Simulation summary

the Ge-Ge oxidation step for SiGe in aqueous H₂O₂ (cluster model: Ge(GeH₃)(SiH₃)(OH)-GeH₃) (3 further explicit waters, etchant at 1 mol/L, one-step oxidation) was studied in PBE0-D3(BJ)/SMD//B3LYP-D4 (remark: this method missed its lab check), where its complexation free energy at 25 °C (reactant complex minus separated reactants) equals 16.7 kJ/mol, its ΔG_TS relative to separated reactants, 2 Ge-O bond formations, Ge-Ge scission and O-O scission, 25 °C equals 141.4 kJ/mol and its ΔG_PC relative to isolated reactants (T = 25 °C) equals -335.8 kJ/mol.
the aqueous cleavage of the Si-C bond of Si(OH)₃-C₆H₅ (a cluster model of a low-k film, as made or after a plasma) by HF₂⁻ (3 further explicit waters, etchant at 1 mol/L, associative path) was studied in LC-ωPBE-D3(BJ)/SMD//B3LYP-D4 (remark: this method missed its lab check), where its complexation free energy at 25 °C (reactant complex minus separated reactants) equals 11.6 kJ/mol, its ΔG‡(TS1) vs. separated reactants (Si–F formation, 25 °C) equals 58.9 kJ/mol, its relative Gibbs energy of the intermediate adduct (25 °C, separated reactants taken as zero) equals 39.2 kJ/mol, its ΔG‡(TS2) with respect to the separated reactants for Si–C scission with H transfer at 25 °C equals 127.2 kJ/mol and its ΔG_PC relative to isolated reactants (T = 25 °C) equals -87.3 kJ/mol.
the aqueous reaction Ge(OH)₃-OH + HF (Ge-O bond cleavage) (3 further explicit waters, etchant at 1 mol/L, associative path) was studied in ωB97M-V/C-PCM//B3LYP-D4 (remark: this method missed its lab check), where its complexation free energy at 25 °C (reactant complex minus separated reactants) equals 16.0 kJ/mol, its free energy of intermediate 2 (an adduct) with respect to the isolated reactants at 25 °C equals -3.7 kJ/mol and its ΔG_PC relative to isolated reactants (T = 25 °C) equals 5.3 kJ/mol.
Within LC-ωPBE-D3(BJ)/SMD//B3LYP-D4, the wet-etch reaction in which aqueous HF₂⁻ breaks the Si-Si bond of silicon modeled as a Si(SiH₃)F₂-SiH₃ cluster (no further explicit waters, etchant at 1 mol/L, associative path) (remark: this method missed its lab check; with so few waters the separated reactants lie too high, so the etchant seems too reactive) is found to have a complexation free energy at 25 °C (reactant complex minus separated reactants) of 26.4 kJ/mol, a relative Gibbs energy of the intermediate adduct (25 °C, separated reactants taken as zero) of -7.5 kJ/mol, a Gibbs free energy of TS2 (Si–Si cleavage and H transfer) relative to the separated reactants at 25 °C of 66.2 kJ/mol and a ΔG_PC relative to isolated reactants (T = 25 °C) of -139.5 kJ/mol.
the aqueous cleavage of the Ge-F bond of Ge(OH)3-F by HF (3 further explicit waters, etchant at 1 mol/L, associative path) was studied in ωB97M-V/SMD//B3LYP-D4 (remark: this method missed its lab check), where its complexation free energy at 25 °C (reactant complex minus separated reactants) equals 18.2 kJ/mol, its activation free energy ΔG‡ from the isolated reactants to TS1 at 25 °C (H transfer with formation of the Ge-F bond) equals 25.3 kJ/mol, its relative Gibbs energy of the intermediate adduct (25 °C, separated reactants taken as zero) equals 1.8 kJ/mol, its ΔG_TS2 (Ge-F breaking + H transfer, T = 25 °C, relative to the free reactants) equals 25.7 kJ/mol and its ΔG_PC relative to isolated reactants (T = 25 °C) equals 18.4 kJ/mol.
Within DLPNO-CCSD(T)/CBS//B3LYP-D4 plus ωB97M-V/SMD solvation, the aqueous cleavage of the Ge-O bond of Ge(OH)3-OSiH3 (a cluster model of SiGe's oxide) by OH⁻ (no further explicit waters, etchant at 1 mol/L, associative path) (remark: this method missed its lab check; with so few waters the separated reactants lie too high, so the etchant seems too reactive) is found to have a complexation free energy at 25 °C (reactant complex minus separated reactants) of -57.6 kJ/mol, an activation free energy ΔG‡ from the isolated reactants to TS1 at 25 °C (H transfer with formation of the Ge-O bond) of -7.5 kJ/mol, a relative Gibbs energy of the intermediate adduct (25 °C, separated reactants taken as zero) of -67.0 kJ/mol, a Gibbs energy at 25 °C of the second transition state, where the germanium–oxygen bond breaks, referenced to infinitely separated reactants of -36.6 kJ/mol and a ΔG_PC relative to isolated reactants (T = 25 °C) of -50.5 kJ/mol.
Within PBE0-D3(BJ)/SMD//B3LYP-D4, H₃O⁺-mediated Mo–O bond hydrolysis in MoO₂(OH)–OMoO₂OH (MoO₃ cluster model) in aqueous solution (4 further explicit waters, etchant at 1 mol/L, hydrolysis) (remark: this method missed its lab check; includes the metal's uptake of water; the metal may hold too few waters; forms with a further bridge, which can be much lower, were left out) is found to have a complexation free energy at 25 °C (reactant complex minus separated reactants) of 34.5 kJ/mol, an activation free energy ΔG‡ for breaking the Mo-O bond at 25 °C (referenced to infinitely separated reactants) of 65.5 kJ/mol and a ΔG_PC relative to isolated reactants (T = 25 °C) of 36.7 kJ/mol.
Within ωB97M-V/C-PCM//B3LYP-D4, the aqueous oxidation of the Si-H bond of Si-H on the dimer of a nine-atom cage cut from Si(100) and capped with H (a cluster model of silicon) by H2O2 with HF (3 further explicit waters, etchant at 1 mol/L, its parts already together, one-step oxidation) (remark: this method missed its lab check) is found to have a complexation free energy at 25 °C (reactant complex minus separated reactants) of 24.2 kJ/mol, a G_TS − ΣG(isolated reactants) (25 °C, Si-O and H-O formed, Si-H and O-O cleaved, 4 H transferred) of 145.4 kJ/mol and a ΔG_PC relative to isolated reactants (T = 25 °C) of -381.6 kJ/mol.